{"formula": "CoPt5Cu4", "sg": "P4/mmm", "xc": "hybrid DFT (HSE06)", "total magnetic moment per atom [μB per atom]": 0.3}
{"formula": "MgMn4Se2Te3", "sg": "I-4m2", "case": "no spin", "xc": "DFT-PBEsol", "remark": "doubtful: two programs disagree under PBEsol", "ΔE vs. FM start [meV per Mn atom]": 920.2}
{"formula": "CdI2-type SiS₂", "xc": "AK13", "computed minimum direct band gap [eV]": 2.917}
{"formula": "tetragonal FeCoPd₆", "sg": "P4/mmm", "case": "under biaxial strain of -2.25% in the (001) plane, other dimensions fixed", "xc": "DFT-PBEsol", "mean NN distance [Å]": 2.633, "shortest Co nearest-neighbour distance [Å]": 2.633, "maximum first-shell bond length around cobalt [Å]": 2.662}
{"formula": "orthorhombic KH₂OCl", "sg": "Pmma", "xc": "DFT-PBEsol", "arithmetic mean of the Voigt and Reuss shear moduli [GPa]": 6.35, "polycrystalline Young's modulus (Hill) [GPa]": 17.03, "νH": 0.341, "longitudinal wave velocity of the polycrystalline aggregate [km/s]": 3.934, "speed of sound (shear waves, polycrystal) [km/s]": 1.932}
{"formula": "hexagonal SrGa₂P₂", "sg": "P6₃/mmc", "case": "fixed SrAl₂P₂ cell", "xc": "DFT (r2SCAN)", "photon energy at which the absorption coefficient reaches 10 μm⁻¹ [eV]": 2.246, "spectral reflectance at 589 nm [%]": 36.55, "real part of the complex refractive index at 589 nm": 4.038, "extinction coefficient at 589 nm": 0.274, "real part of the complex refractive index at 193 nm": 1.254, "extinction coefficient at 193 nm": 2.500}
{"formula": "RuB", "sg": "P-6m2", "case": "at 3 GPa", "xc": "DFT-PBEsol", "V/N [Å³ per atom]": 10}
{"formula": "triclinic Co₃P₂O₈", "sg": "P1̄", "xc": "DFT (r2SCAN)", "mass density [g/cm3]": 4.186, "mean NN distance [Å]": 1.644, "unit-cell edge length a [Å]": 4.937, "unit-cell edge length b [Å]": 5.143, "c-axis lattice parameter [Å]": 6.470, "average Co-site bond length (4 nearest neighbors) [Å]": 2.023, "expt.": "Co3P2O8 (monoclinic, P21/c): density 3.8 g/cm³"}
{"formula": "monoclinic SiGe₅O₁₂", "sg": "Cm", "case": "pressure: 1.5 GPa", "xc": "hybrid DFT (HSE06)", "computed band gap Eg [eV]": 5.5}
{"formula": "monoclinic YO₂", "sg": "C2/m", "xc": "DFT (r2SCAN)", "median optical transition energy [eV]": 9.854}
{"formula": "monoclinic AgRbK₂Cl₄", "sg": "P2/m", "xc": "DFT-PBEsol", "arithmetic mean of the Voigt and Reuss shear moduli [GPa]": 7.45, "polycrystalline Young's modulus (Hill) [GPa]": 19.01, "median optical transition energy [eV]": 9.194, "νH": 0.276, "longitudinal wave velocity of the polycrystalline aggregate [km/s]": 2.873}
{"formula": "trigonal Zn₂Ga₂S₂Se₃", "sg": "P3̄m1", "xc": "r2SCANh", "computed band gap Eg [eV]": 1.3}
{"formula": "orthorhombic TaRh₂", "sg": "Cmmm", "case": "under biaxial strain of +1.5% in the (100) plane, other dimensions fixed", "xc": "DFT (r2SCAN)", "electronic DOS in a window of about ±0.2 eV centered on the Fermi energy [states/eV per atom]": 0.471, "average in-plane stress (tensile positive) [GPa]": 8.345}
{"formula": "trigonal W₂CrTe₄Se₂", "sg": "P3m1", "case": "↑↓↑↓ spin stacking of (101̄0) planes", "xc": "hybrid DFT (HSE06)", "largest local magnetic moment (spin contribution) [μB]": 2.961}
{"formula": "Y3TiN", "sg": "Pm-3m", "xc": "SCAN", "spin polarization ratio near the Fermi energy [%]": 18.51}
{"formula": "MgZn3Se3Te", "sg": "Imm2", "xc": "DFT (r2SCAN)", "electron band mass [m₀]": 0.15}
{"formula": "CuTePSe", "sg": "R3m", "xc": "DFT-PBEsol", "remark": "doubtful: the gap is so narrow that the bands may be crossed or inverted", "computed band gap Eg [eV]": 0.0}
{"formula": "orthorhombic BeMg₂SeTe₂", "sg": "Imm2", "case": "-2.4% (010) biaxial strain", "xc": "DFT (r2SCAN)", "V/N [Å³ per atom]": 27}
{"formula": "Pd5Ag2Se", "sg": "I4mm", "xc": "hybrid DFT (HSE06)", "remark": "without LO-TO splitting", "top zone-centre optical mode [cm⁻¹]": 241}
{"formula": "monoclinic LiSc₂RuO₆", "sg": "C2/m", "xc": "DFT-PBEsol", "mass density [g/cm3]": 4.450, "mean NN distance [Å]": 1.956, "unit-cell edge length a [Å]": 9.614, "unit-cell edge length b [Å]": 5.313, "c-axis lattice parameter [Å]": 5.031, "conventional-cell β [°]": 121.4}
{"formula": "tetragonal CaLaSe₂", "sg": "P4/mmm", "case": "-1.5% (001) biaxial strain", "xc": "r2SCAN+SOC", "computed band gap Eg [eV]": 0.0}
{"formula": "CH5NS2", "sg": "Pc", "case": "at 4 GPa", "xc": "HSE06+D3", "V/N [Å³ per atom]": 11}
{"formula": "CsV2S2O", "sg": "P4/mmm", "xc": "r2SCAN+D3(BJ)-ATM", "formation enthalpy [eV/atom]": -1.8}
{"formula": "orthorhombic PbGe₂Si₅", "sg": "Pmm2", "xc": "PET-OMAD-S (machine-learned potential)", "lowest zone-center optical phonon frequency (negative if imaginary) [cm⁻¹]": 46.68}